DFT results

Within DFT-HSE06, the Sc–Li complex (Sc<sub>Hf</sub>–Li<sub>i</sub>) in baddeleyite-type HfO<sub>2</sub> (charge +1, spin 1/2, about C1 symmetry, nucleus: Li with 5 O at 1.83 to 2.14 Å, 1 Sc at 2.43 Å and 2 Hf at 2.66 to 2.81 Å, part of the defect, 2.14 Å from the atom with the most spin) is found to have a principal ⁷Li hyperfine value (smallest in size) of 0.71 MHz, a principal ⁷Li hyperfine value (middle in size) of -5.28 MHz and a principal ⁷Li hyperfine value (largest in size) of -6.25 MHz.